1. Si₁₆Sb₈As₃₀Te₉ (space group P-3, #147): HSE06 calculated band gap 0.65 eV
2. CsCl-type ScIr: PBE magnetic moment per atom 0.00 μ_B/atom
3. Al₂NbO₅F (space group C2/m, #12): HSE06 calculated band gap 4.88 eV
4. FeUN2Br2 (space group Cmcm): r²SCAN+rVV10 calculated band gap 0.00 eV
5. MnCo₂ (space group I4/mmm, #139): r2SCAN D_calc 8.13 g/cc, energy relative to competing phases -51 meV atom⁻¹, E_coh per atom 4.37 eV per atom, D(EF) 0.34 per eV per atom
6. CdFeS₂ (space group P-4m2, #115), element: Fe: r²SCAN+U+V (U and V by linear response) energy gap at the r²SCAN+U+V level 2.13 eV
7. Rb₆V₁₁O₂₈ (space group P1, #1): r2SCAN D_calc 3.62 g/cc, energy relative to competing phases 37 meV atom⁻¹, E_coh per atom 5.57 eV per atom
8. RbPaF₆ (space group Cmme, #67): r²SCAN+rVV10 formation energy -3.91 eV per atom